Calculations on Mg$_{3}$VO$_{4}$ (P2/c, no. 13) with r2SCAN+U yield a r2SCAN+U BTE phonon MFP at 50% thermal conductivity accumulation at 300 K of 43.8 nm and a 4-phonon to total scattering rate ratio τ$_{4ph}$⁻¹/τ$_{tot}$⁻¹ for heat-carrying modes (phonon BTE, r2SCAN+U, 300 K) of 5.6 %.
With r2SCAN+U, we obtain for wolframite-type FeWO$_{4}$ a r2SCAN+U BTE phonon MFP at 50% thermal conductivity accumulation at 300 K of 13.4 nm, a 4-phonon to total scattering rate ratio τ$_{4ph}$⁻¹/τ$_{tot}$⁻¹ for heat-carrying modes (phonon BTE, r2SCAN+U, 300 K) of 5.5 % and a κ$_{L}$/κ$_{L}$,bulk for 50 nm grains at 300 K (r2SCAN+U) of 71.2 %.
With r2SCAN+U, we obtain for CaCuF4 (I4/mcm) a r2SCAN+U BTE phonon MFP at 50% thermal conductivity accumulation at 300 K of 26.4 nm and a 4-phonon to total scattering rate ratio τ$_{4ph}$⁻¹/τ$_{tot}$⁻¹ for heat-carrying modes (phonon BTE, r2SCAN+U, 300 K) of 11.8 %.
With r2SCAN+U, we obtain for CuTiO$_{3}$ (P$\bar{1}$, no. 2) a r2SCAN+U BTE phonon MFP at 50% thermal conductivity accumulation at 300 K of 46.0 nm and a 4-phonon to total scattering rate ratio τ$_{4ph}$⁻¹/τ$_{tot}$⁻¹ for heat-carrying modes (phonon BTE, r2SCAN+U, 300 K) of 11.3 %.
With r2SCAN+U, we obtain for K$_{2}$Cu$_{9}$CdV$_{6}$O$_{26}$ (Pm, no. 6) a r2SCAN+U BTE phonon MFP at 50% thermal conductivity accumulation at 300 K of 2.7 nm and a 4-phonon to total scattering rate ratio τ$_{4ph}$⁻¹/τ$_{tot}$⁻¹ for heat-carrying modes (phonon BTE, r2SCAN+U, 300 K) of 26.6 %.
With r2SCAN+U, we obtain for Mg$_{2}$VO$_{3}$ (P$\bar{3}$m1, no. 164) a r2SCAN+U BTE phonon MFP at 50% thermal conductivity accumulation at 300 K of 27.3 nm and a 4ph share of the scattering rate of heat-carrying phonons (r2SCAN+U, 300 K) of 7.01 %.
Calculations on ZnCr2O4 (Fd-3m) with r2SCAN+U yield a r2SCAN+U BTE phonon MFP at 50% thermal conductivity accumulation at 300 K of 249.6 nm, a 4-phonon to total scattering rate ratio τ$_{4ph}$⁻¹/τ$_{tot}$⁻¹ for heat-carrying modes (phonon BTE, r2SCAN+U, 300 K) of 4.4 % and an enhancement of lattice thermal conductivity by isotopic purification at 300 K (r2SCAN+U) of 3.16 %.
With r2SCAN+U, we obtain for mcconnellite (CuCrO$_{2}$) a r2SCAN+U BTE phonon MFP at 50% thermal conductivity accumulation at 300 K of 109.0 nm and a 4-phonon to total scattering rate ratio τ$_{4ph}$⁻¹/τ$_{tot}$⁻¹ for heat-carrying modes (phonon BTE, r2SCAN+U, 300 K) of 17.0 %.